Computed values

compound & space group & method & theoretical E_LUMO − E_HOMO [eV] \\
\hline
Ca3Bi2Sb & P-31m & HSE06 hybrid DFT & 0.000 \\